BeZnTe<sub>2</sub> [Pm], ordered Pm structure with 50% unlike-atom pairs by MACE-MPA-0 (machine-learned potential) → formation energy per atom -0.42 eV/atom
SrZrTeO<sub>6</sub> [P312], at 3 GPa by r²SCAN → V/N 14.4 Å3/atom
LaTi<sub>7</sub>O<sub>12</sub> [Im-3] by MACE-MPA-0 (machine-learned potential) (remark: without LO-TO splitting) → top zone-centre optical mode 469 cm⁻¹
MgPd<sub>5</sub>Al<sub>4</sub> [P4/mmm], biaxially strained by -3% in the (100) plane, cell otherwise fixed by GGA-PBEsol → calculated E<sub>g</sub> 0.00 eV
Ga<sub>3</sub>Al<sub>2</sub>P<sub>4</sub>As [R3m] by PET-MAD-S 1.6 (machine-learned potential) → elastic stiffness c44 40.81 GPa, Poisson's ratio (Voigt–Reuss–Hill average) 0.246, empirically predicted hardness H<sub>V</sub> 6.980 GPa, speed of sound (longitudinal, polycrystalline) 6.108 km/s, isotropic aggregate V<sub>S</sub> 3.543 km/s, elastic Debye temperature θ<sub>D</sub> 425.4 K
Na<sub>2</sub>MgZrSeS<sub>3</sub> [Pm] by GGA-PBEsol → formation energy per atom -1.42 eV/atom
C<sub>8</sub>H<sub>8</sub>N<sub>2</sub>O<sub>2</sub> [C2/c], at 4.5 GPa by HSE06+D3(BJ) (remark: doubtful) → hole conductivity effective mass (directional harmonic mean) 2.329 m₀
B8 beryllium telluride by GGA-PBEsol → mean density of states in a window of roughly ±0.2 eV centred on E<sub>F</sub> 0.167 states/eV per atom, mean magnitude of the group velocity on the Fermi surface 5.656 10⁵ m/s